{"formula": "Cd5HgS3Se3", "sg": "P3m1", "xc": "r2SCAN meta-GGA", "lowest optical phonon at the zone centre (negative if imaginary) [cm⁻¹]": 18.08}
{"formula": "ordered Cd₀.₅Zn₀.₅Se", "sg": "R3m, no. 160", "case": "same cell size and shape as MgZnSe₂", "xc": "DFT (PBEsol)", "lowest optical phonon at the zone centre (negative if imaginary) [cm⁻¹]": 36.10}